Q: What does r2SCAN give for Te replacing I in Na2ScO6I (space group R-3) (1 out of 4)?
A: The theoretical largest Eg near the Fermi energy is 2.997 eV and the theoretical energy separation between the highest filled and lowest empty states is 0.000 eV.

Experimentally, Ga2O3 (C2/m) has a band gap of 4.87 eV (single crystal).
Task: estimate the GW (G0W0@r2SCAN) result for Ga2O3 (space group R3m).
Answer: theoretical largest Eg near the Fermi energy 3.757 eV and theoretical energy separation between the highest filled and lowest empty states 3.757 eV